crystal  space group  system  measured  method  remark  E_f [eV/atom]
Au3Zn  Pm-3m, No. 221  -  -  LDA  -  -0.14
Ba3HfSn2S9  Cmmm, No. 65  -  -  revTPSS  doubtful: it includes the strain energy of another functional's geometry  -1.36
InGaN2  P3m1, No. 156  P3m1 order with 12% unlike pairs  -  MACE-MPA-0+D3(BJ) (machine-learned potential)  -  -0.27
CaCO3  Pnma  -  formation enthalpy = -1207 kJ/mol (BaCO3 type, 298 K)  r2SCAN+D3(BJ)  doubtful: it includes the strain energy of another functional's geometry  -2.46